According to PBE0-D3(BJ)//ωB97X-D3(BJ), the gas-phase ion-pair formation e⁻ + Hf(NMe2)2(OMe) → Hf(NMe2)2⁺ + OCH3⁻ + e⁻ (remark: not checked against measurements) has a thermodynamic threshold energy at 0 K of 9.14 eV.
At the B2GP-PLYP-D3(BJ)//ωB97X-D3(BJ) level, the gas-phase dissociative ionization e⁻ + Me-amd → CH3NC(CH3)N⁺ (rearranged) + CH3 + 2 e⁻ (parent molecule: the neutral radical of the N,N'-dimethylacetamidinato ligand) (remark: not checked against measurements) shows a thermodynamic threshold energy at 0 K of 9.60 eV.
At the B2GP-PLYP-D3(BJ)//ωB97X-D3(BJ) level, the CH$_{2}$F + O⁺ + 2e⁻ channel in the electron ionization of gas-phase CH$_{2}$FO (parent molecule: fluoromethoxy radical) (remark: not checked against measurements) shows a thermodynamic threshold energy at 0 K of 17.87 eV.
According to B2GP-PLYP-D3(BJ)//ωB97X-D3(BJ), the gas-phase ion-pair formation e⁻ + SnF(dmamp) → Sn(dmamp)⁺ + F⁻ + e⁻ (dmamp: 1-dimethylamino-2-methyl-2-propoxo) (remark: not checked against measurements) has a thermodynamic threshold energy at 0 K of 7.36 eV.
At the PBE0-D3(BJ)//ωB97X-D3(BJ) level, the formation of the ReO$_{3}$⁺/F⁻ ion pair in electron collisions with free ReO$_{3}$F molecules (remark: not checked against measurements) shows a thermodynamic threshold energy at 0 K of 12.76 eV.
At the ωB97M-V//ωB97X-D3(BJ) level, the gas-phase dissociative ionization e⁻ + ZnEtF → ZnF⁺ + C2H5 + 2 e⁻ (remark: not checked against measurements) shows a thermodynamic threshold energy at 0 K of 12.39 eV.
According to r2SCAN-D4//ωB97X-D3(BJ), electron-induced dipolar dissociation (DD) of an isolated LaH molecule into La⁺ and H⁻ (remark: not checked against measurements; an atom's spin-orbit lowering may be too small) has a thermodynamic threshold energy at 0 K of 7.48 eV.
According to PBE0-D3(BJ)//ωB97X-D3(BJ), the gas-phase dissociative electron attachment e⁻ + IrO(OH) → IrO + OH⁻ (remark: not checked against measurements; a ground state's spin is unsure) has a thermodynamic threshold energy at 0 K of 2.74 eV.
According to CCSD(T)//ωB97X-D3(BJ), the gas-phase electron-impact dissociative ionization e + MoI$_{5}$ → MoI$_{4}$⁺ + I + 2e (remark: not checked against measurements; some of this molecule's thresholds have a large triples correction) has a thermodynamic threshold energy at 0 K of 8.48 eV.
According to B2GP-PLYP-D3(BJ)//ωB97X-D3(BJ), the gas-phase dissociative electron attachment e⁻ + MgH(tBu) → MgH + tBu⁻ (remark: not checked against measurements) has a thermodynamic threshold energy at 0 K of 2.15 eV.
According to ωB97M-V//ωB97X-D3(BJ), the gas-phase ion-pair formation e⁻ + InMe(O2CH) → In(O2CH)⁺ + CH3⁻ + e⁻ (remark: not checked against measurements) has a thermodynamic threshold energy at 0 K of 9.79 eV.
According to B2GP-PLYP-D3(BJ)//ωB97X-D3(BJ), the gas-phase dissociative ionization e⁻ + WSF4 → WSF3 + F⁺ + 2 e⁻ (remark: not checked against measurements) has a thermodynamic threshold energy at 0 K of 22.85 eV.
According to CCSD(T)//ωB97X-D3(BJ), the gas-phase dissociative ionization e⁻ + SnH3(NCO) → SnH2(NCO)⁺ + H + 2 e⁻ (remark: not checked against measurements) has a thermodynamic threshold energy at 0 K of 10.96 eV.
At the PBE0-D3(BJ)//ωB97X-D3(BJ) level, the gas-phase dissociative electron attachment e⁻ + SiPhCl3 → SiCl3 + Ph⁻ (remark: not checked against measurements) shows a thermodynamic threshold energy at 0 K of 3.30 eV.
According to PBE0-D3(BJ)//ωB97X-D3(BJ), the gas-phase ion-pair formation e⁻ + CoCp(CO)(PH3) → CoCp(CO)⁻ + PH3⁺ + e⁻ (remark: not checked against measurements; the double hybrid and the other functionals disagree) has a thermodynamic threshold energy at 0 K of 9.73 eV.
According to B2GP-PLYP-D3(BJ)//ωB97X-D3(BJ), the gas-phase ion-pair formation e⁻ + LaCl3(NHMe2) → LaCl2(NHMe2)⁺ + Cl⁻ + e⁻ (remark: not checked against measurements) has a thermodynamic threshold energy at 0 K of 7.18 eV.